Simulation summary

r2SCAN run on Sc₅PdAu₄ [#123] finished: dip position in the reflection spectrum = 500 nm, reflectivity at the dip wavelength = 23 %